1. bcc Mo(001) / 4 atomic planes of rock-salt TiN(001) / bcc Mo(001) junction, from bottom to top, strain no more than 2.6%, close-packed rows aligned: r²SCAN (remark: an idealized interface) electrons lost per unit area by the lower Mo (Bader analysis, negative if gained) 0.4 e/nm², total Bader net charge of the TiN divided by cross-sectional area -0.9 e/nm², top Mo net Bader charge per unit interface area 0.4 e/nm²
2. bcc Mo(110)/melt-quenched Ti2ON/bcc Mo(110) junction with a Ti2ON thickness of about 10 Å, energetically most favorable of 3 small supercell samples, bottom-to-top layer order, in-plane alignment with close-packed rows parallel: r²SCAN (remark: a learned potential made the glass) electrons lost per unit area by the lower Mo (Bader analysis, negative if gained) 0.3 e/nm², total Bader net charge of the Ti2ON divided by cross-sectional area 1.0 e/nm², top Mo net Bader charge per unit interface area -1.3 e/nm²
3. bcc Mo(110) / 4 atomic planes of W2N (fcc metal with ordered N in half of its octahedral holes)(001) / bcc Mo(110) junction, stacking sequence from the bottom, 8:3:8 surface-cell match, coherency strain at most 2.6%, relative azimuthal rotation of close-packed rows between neighbours 8° then 8°: r²SCAN (remark: an idealized interface; a layer is distorted or partly rebuilt; a lower structure may exist) electrons lost per unit area by the lower Mo (Bader analysis, negative if gained) 1.9 e/nm², total Bader net charge of the W2N divided by cross-sectional area -4.5 e/nm², top Mo net Bader charge per unit interface area 2.6 e/nm²
4. bcc Mo(110) / one sheet of 2H-MoS2 / bcc Mo(110) junction, stack given bottom to top, 6:5:6 coincidence cells, strain up to 1.5%, sequential in-plane rotations 19° then 19° of the close-packed rows relative to the layer below, sheet referenced to its zigzag rows: r2SCAN+rVV10 (remark: an idealized interface) electrons lost per unit area by the lower Mo (Bader analysis, negative if gained) 3.9 e/nm², net Bader charge per area of the 2H-MoS2 -7.8 e/nm², top Mo net Bader charge per unit interface area 3.9 e/nm²
5. interface between bcc Mo(110) and C49-type HfSi2(001), sequence from the lowest layer up, 12:3 near-coincidence of surface cells, strains within 2.9%, 17° rotation between one crystal's close-packed rows and the next's: r²SCAN (remark: an idealized interface) electrons lost per unit area by the lower Mo (Bader analysis, negative if gained) 0.5 e/nm², net Bader charge per unit area on the top HfSi2 -0.5 e/nm²
6. the bcc Mo(001) / bcc W(001) junction, listed from the bottom up, strained by up to 0.3%, close-packed rows parallel: r²SCAN (remark: an idealized interface) electrons lost per unit area by the lower Mo (Bader analysis, negative if gained) 0.6 e/nm², top W net Bader charge per unit interface area -0.6 e/nm²
7. bcc Mo(110) / Pnma Ru2Si(010) junction, sequence from the lowest layer up, 11:2 near-coincidence of surface cells, strains within 0.4%, 6° rotation between one crystal's close-packed rows and the next's: r²SCAN (remark: an idealized interface) electrons lost per unit area by the lower Mo (Bader analysis, negative if gained) 3.0 e/nm², net Bader charge per unit area on the top Ru2Si -3.0 e/nm²
8. bcc Mo(110) / P63/mmc Al3Ir(11-20) junction, bottom-to-top order, commensurate at 9:1 surface unit cells, ≤2.8% strain, close-packed directions aligned: r²SCAN (remark: an idealized interface) electrons lost per unit area by the lower Mo (Bader analysis, negative if gained) -2.3 e/nm², net Bader charge per unit area on the top Al3Ir 2.3 e/nm²
9. bcc Mo(001) / Si-terminated C11b MoSi2(001) junction, from bottom to top, strain no more than 0.8%, close-packed rows aligned: r²SCAN (remark: an idealized interface) electrons lost per unit area by the lower Mo (Bader analysis, negative if gained) 2.4 e/nm², net Bader charge per unit area on the top MoSi2 -2.4 e/nm²
10. the bcc Mo(110) / 1 atomic plane of hcp Ti(0001) / bcc Mo(110) junction, listed from the bottom up, matched at 15:14:15 surface cells, strained by up to 0.9%, close-packed rows parallel: r²SCAN (remark: an idealized interface; a layer is distorted or partly rebuilt) electrons lost per unit area by the lower Mo (Bader analysis, negative if gained) -6.2 e/nm², net Bader charge per unit area of the Ti 12.3 e/nm², top Mo net Bader charge per unit interface area -6.2 e/nm²